Formula	Symmetry	System	Functional	Calculated energy band gap [eV]
Fe2 Hf3 Se4 Ti3 Zr6	P31m, #157	external pressure of 1.5 GPa	HSE	0.0
Cu4 Ni3 Ru1	Cmm2, #35	+1.12% [010]/[100] shear strain	HSE	0.0